Formula, Space group, Theory, Remark, Excess enthalpy over a mechanical mixture of P2/m MnCoSb₄ and P2/m MnCoBi₄ [meV atom⁻¹]
MnCoBi2Sb2, Pm, PBE, doubtful: the cell and its end members may not have kept one structure, 7.516